DFT results

Within harmonic transition-state theory on optB88-vdW//rev-vdW-DF2, the reaction NiCl$_{2}$* → NiCl* + Cl* on Al/Ni-terminated NiAl(110) precovered with 7.5 Cl per nm² (A = 0.94 nm²) (remark: the same calculation in rev-vdW-DF2 missed its lab check on clean surfaces' barriers; an adsorbed state may be short-lived; the saddle has no imaginary mode on a rigid slab; the layer rearranges into a higher form than its reference, and a lower one may exist) is found to have a log₁₀ of the forward rate constant k$_{f}$ (s⁻¹) at 200 °C of 10.0, a log₁₀ of the forward rate constant k$_{f}$ (s⁻¹) at 300 °C of 10.5 and a log₁₀ of the forward rate constant k$_{f}$ (s⁻¹) at 400 °C of 10.9. t-phase HfO$_{2}$ (space group P42/nmc) with 6.25 cation% Sc and 6.25 cation% P (zero stress, one Hf$_{28}$Sc$_{2}$P$_{2}$O$_{64}$ special quasirandom structure (SQS)) was studied in DFT-PBEsol (remark: the same calculation in r2SCAN+rVV10 missed its lab check; the tetragonal cell is distorted, and is tetragonal only on average; the cell is held, and may deform if free; linear only in small fields), where its mean static dielectric constant at fixed strain equals 39.1, its smallest principal component of the clamped static dielectric tensor equals 26.9, its median principal value of the static relative permittivity tensor, constant strain equals 33.6 and its largest eigenvalue of the static dielectric tensor at fixed strain equals 57.0. adsorbed SiH$_{2}$I$_{2}$ on the silicon-terminated (10$\bar{1}$2) surface of NbSi$_{2}$ already bearing 7.8 CH$_{3}$O per square nanometer (A = 1.53 nm²) was studied in optB88-vdW//rev-vdW-DF2 (remark: the same calculation in rev-vdW-DF2 missed its lab check on clean surfaces; the surface itself rearranges; it may split as it lands; an adsorbate has partly split; an adsorbed state may be short-lived; it binds differently on the clean surface), where its change in adsorbate binding energy from the clean surface (positive = weakened, negative = strengthened) equals 0.97 eV. A Zn atom (neighbours O at 1.95, 2.11 and 2.23 Å; H at 1.73 Å; nearest metal Zn at 2.67 Å; 1.66 Å from the defect) at an O vacancy with one H 2.3 Å away (charge -1; as H on metal; the missing O was bonded to 1 Ga and 3 Zn; the metals nearest to the vacant site are Ga at 1.5 Å, Zn at 1.7 Å, Zn at 1.7 Å, Zn at 2.6 Å and In at 3.4 Å) in amorphous In-Ga-Zn oxide (In:Ga:Zn = 1:3:6) was studied in HSE06 on r²SCAN geometries (remark: such values missed their lab check; a learned potential made the glass; metals trap two of the electrons, and in HSE06 such forms are almost never as stable as charge +1), where its C_Q(⁶⁷Zn) equals -8.7 MHz and its asymmetry parameter of the nuclear quadrupole interaction equals 0.69. C$_{\mathrm{S}}$ in 2H-WS$_{2}$ (P6$_{3}$/mmc, hexagonal) (total spin moment of 0 μB in the 0 charge state and 1 μB in the -1 charge state) was studied in DFT-HSE06 (remark: such barriers missed their lab check, and real ones can be far lower), where its electron capture barrier from Marcus theory (initial charge state 0) equals 2.14 eV and its ΔE$_{b}$ for h⁺ capture (Marcus), initial charge state -1 equals 0.43 eV. an In vacancy near the heterointerface of In$_{0.5}$Ga$_{0.5}$As grown pseudomorphically on InP(001) (6.7 Å inside the InP layer from interface no. 1, 4-fold P coordination) was studied in DFT-HSE06 (remark: one site in one model; a metastable level; this method missed its lab check), where its defect transition level (-2/-3) above E$_{V}$ of In$_{0.5}$Ga$_{0.5}$As equals 0.48 eV, its E$_{c}$ − E(-2/-3), In$_{0.5}$Ga$_{0.5}$As equals 0.04 eV, its defect transition level (-2/-3) above E$_{V}$ of InP equals 0.94 eV and its E$_{c}$ − E(-2/-3), InP equals 0.38 eV. An ordered monolayer of the carboxylic acid C7H5F9O2 (R-COOH → RCOO* + ½ H2, R = 1H,1H,2H,2H-perfluorohexyl) on pristine (111) facet of Pt (grafting density 3 molecules/nm², 1 per simulation cell) was studied in r²SCAN+rVV10 on rev-vdW-DF2 geometries (remark: not checked against measurements), where its reaction energy per molecule relative to the uncoated surface and gas-phase molecules (negative = favorable) equals -0.95 eV and its work function of the bare surface equals 5.84 eV. Within HSE06 on r²SCAN+rVV10 geometries, wz-ZnO with Zr and compensating vacancies on 2.08% and 2.08% of the cation lattice sites, respectively (zero stress, single Zn$_{46}$ZrO$_{48}$ SQS, lowest-energy unconstrained switching path found, 48 f.u. reversed) is found to have a theoretical energy gap (at the transition state) of 2.43 eV.